Calculated properties

| Formula | Space group | System | Method | Remark | Energy relative to the unstrained cell [meV/atom] | Uniaxial stress, positive in tension [GPa] |
|---|---|---|---|---|---|---|
| Fe5Co2PdNi2 | P4/mmm | +1.5% uniaxial strain along [001] | DFT (PBE) | doubtful | 0.889 | 0.821 |